lutetium oxide (space group No. 167), gap: HSE06, wavelength: 1030, thickness: 500 by r²SCAN with independent particles and HSE06's gap, at long wavelengths => long-wave refractive index by independent particles 1.95, long-wave birefringence by independent particles 0.045 [measured: Lu2O3 (Ia-3): refractive index = 1.93 (ceramic, at 532 nm)]
VTiO₃ (space group No. 148), gap: HSE06, wavelength: 589, thickness: 500 by r²SCAN+U with independent particles and HSE06's gap, at long wavelengths => long-wave refractive index by independent particles 2.79, long-wave birefringence by independent particles 0.112
CuAgF₅ (space group No. 15), gap: HSE06, wavelength: 193, thickness: 500 by r²SCAN with independent particles and HSE06's gap, at long wavelengths => long-wave refractive index by independent particles 2.31, long-wave birefringence by independent particles 0.907
bismuth pyrotitanate (space group No. 144), gap: own, wavelength: 589, thickness: 500 by r²SCAN with independent particles and r²SCANh's gap, at long wavelengths => long-wave refractive index by independent particles 2.44, long-wave birefringence by independent particles 0.003
VNbYCaO₆ (space group No. 7), gap: own, wavelength: 589, thickness: 30 by r²SCAN+U with independent particles and r²SCAN+U's gap, at long wavelengths => long-wave refractive index by independent particles 2.58, long-wave birefringence by independent particles 0.153
lithium metaborate (space group No. 57), gap: HSE06, wavelength: 589, thickness: 500 by r²SCAN with independent particles and HSE06's gap, at long wavelengths => long-wave refractive index by independent particles 1.58, long-wave birefringence by independent particles 0.096